Simulation summary

Compound  System  Theory  Remark  Shift of the vacuum level from the unmodified surface (against the potential deep in the slab) [eV]
H-adsorbed Si(111) (θ = 5.2 H/nm², clean starting surface: 2×2 with adatoms and rest atoms)  surface area of 1.53 nm² per cell  HSE06//r2SCAN+rVV10  a rebuilt layer, which a real surface needn't reach; r2SCAN+rVV10 missed its lab check on level shifts  -0.07
initially bare AlN(10-10), after adsorbing 4.3 F per nm²  0.93 nm² cell  r2SCAN+rVV10  a rebuilt layer, which a real surface needn't reach  1.78
initially bare HfO2(-111) (monoclinic phase), 0.8 O/nm² exchanged, 2 Br in for every O out  surface area of 1.31 nm² per cell  RPBE//r2SCAN+rVV10  -  0.41
rearranged F-containing amorphous Al2O3 after replacement of 3.6 O/nm² with 2 F each  surface area of 1.11 nm² per cell  rev-vdW-DF2//r2SCAN+rVV10  a rebuilt layer, which a real surface needn't reach; one patch of a glass that a learned potential made  0.28
hydroxylated bixbyite In2O3 (111) surface, bridging OH density 3.4 nm⁻², following replacement of 2.3 OH nm⁻² by F  surface area of 1.78 nm² per cell  rev-vdW-DF2//r2SCAN+rVV10  -  1.01
a rearranged form of amorphous Si3N4 with NH2 and NH, after adsorbing 3.4 HF per nm²  1.16 nm² cell  rev-vdW-DF2//r2SCAN+rVV10  a rebuilt layer, which a real surface needn't reach; one patch of a glass that a learned potential made  0.23
originally unterminated anatase TiO2(101) in which 1.7 oxygen atoms per nm² have each been exchanged for 2 fluorine  surface area of 1.16 nm² per cell  r2SCAN+rVV10  -  0.73
a rearranged form of bare β-Ga2O3(010), after replacing 2.9 O per nm² by 2 Cl each  1.37 nm² cell  rev-vdW-DF2//r2SCAN+rVV10  a rebuilt layer, which a real surface needn't reach  -0.32
initially bare wurtzite ZnO(10-10), after replacing 4.5 O per nm² by 2 Br each  1.34 nm² cell  HSE06//r2SCAN+rVV10  a rebuilt layer, which a real surface needn't reach  0.77
initially bare monoclinic ZrO2(-111), after replacing 6.8 O per nm² by 2 F each  1.33 nm² cell  HSE06//r2SCAN+rVV10  -  2.37
α-cristobalite SiO2(101) with 4.9 preadsorbed F and 3.7 subsequently adsorbed HF per square nanometer  surface area of 1.63 nm² per cell  HSE06//r2SCAN+rVV10  a rebuilt layer, which a real surface needn't reach  0.18
initially bare a-InGaZnO4 with 12.0 HBr adsorbed per nm²  surface area of 1.16 nm² per cell  RPBE//r2SCAN+rVV10  a rebuilt layer, which a real surface needn't reach; one patch of a glass that a learned potential made  1.26